DFT results

Sc8Hf2Zr in P-1; PET-OMat-S (machine-learned potential); Hill shear modulus 22.44 GPa; Young's modulus (Voigt–Reuss–Hill average) 59.79 GPa; Poisson's ratio from the Hill-averaged bulk and shear moduli 0.332; longitudinal wave speed c_L in a polycrystal 4.184 km s⁻¹; transverse acoustic velocity v_T in polycrystalline form 2.096 km s⁻¹; elastic-constant Debye temperature T_D 243.1 K